PBEsol run on SnMg7S6Se2 in P3m1 finished: electron effective mass = 1.12 mₑ
PBEsol run on LuAlB2O6 in R-3, #148 finished: electron effective mass = 1.33 mₑ
PBEsol+D3(BJ) run on GaB3NPAs2 in Cm, #8 finished: electron effective mass = 0.50 mₑ
HSE06 run on InAl5As3Bi3 in P3m1, #156 (remark: doubtful: the gap is so narrow that the bands may be inverted) finished: electron effective mass = 0.04 mₑ
BLYP run on Mg5ZnSe3Te3 in P3m1, #156, under biaxial strain of +1.5% in the (11-20) plane finished: electron effective mass = 0.16 mₑ
r²SCAN run on gallium(III) selenide in P61, #169, constrained to the Ga2S3 lattice finished: electron effective mass = 0.25 mₑ
r²SCAN run on Mg3FeO4 in Cmmm, #65 (remark: not the ground state; doubtful) finished: electron effective mass = 4.04 mₑ
PBEsol+D3 run on zinc metasilicate ilmenite, under biaxial strain of +2% in the (10-10) plane finished: electron effective mass = 0.33 mₑ
TASK run on K2Ag2TiSe4 in C222, #21 (remark: doubtful) finished: electron effective mass = 2.08 mₑ
LDA run on SrHfPb2O6 in F-43m, #216 finished: electron effective mass = 0.36 mₑ
r2SCAN+D3(BJ) run on C16H10ZnN4O2 in P-1, #2, -1.2% strain applied along the [100] axis (remark: doubtful) finished: electron effective mass = 6.22 mₑ
PBEsol run on calcium hydride fluoride in Pmmn, #59 finished: electron effective mass = 0.70 mₑ
r²SCAN run on ScZrTaO6 in P42nm, #102, [001]–[110] shear strain: +1.5% finished: electron effective mass = 1.49 mₑ
HSE06 run on Sr4CuAuSb2 in P4/mmm finished: electron effective mass = 0.17 mₑ
rev-vdW-DF2 run on Sr2MgBr6 in C2/m, #12 finished: electron effective mass = 0.34 mₑ
BEEF-vdW run on GeSi5 in P2/c, #13 finished: electron effective mass = 0.30 mₑ
rVV10 run on C4H10N4O2 in P-1, #2 (remark: doubtful: the cell isn't fully relaxed) finished: electron effective mass = 1.10 mₑ
rev-vdW-DF2 run on tungsten hexachloride in R-3, #148, external pressure of 4.5 GPa (remark: doubtful) finished: electron effective mass = 0.95 mₑ
EV93 run on BaTiPb2O6 in F-43m, #216 finished: electron effective mass = 0.37 mₑ
PBEsol run on Mg4Ge3Se5Te2 in R3m, #160 finished: electron effective mass = 0.23 mₑ
HSE06+D3 run on C4H15B11Br6Sn in P-1, #2 finished: electron effective mass = 0.93 mₑ
LDA run on TlCaSbBr6 in P312, #149 (remark: doubtful) finished: electron effective mass = 0.72 mₑ
HSE06+D3 run on tungsten diselenide in P-6m2, #187, external pressure of 2 GPa finished: electron effective mass = 0.49 mₑ
r2SCAN+D3(BJ) run on C2H4N2S2 in P21/c, at 3 GPa (remark: doubtful) finished: electron effective mass = 1.90 mₑ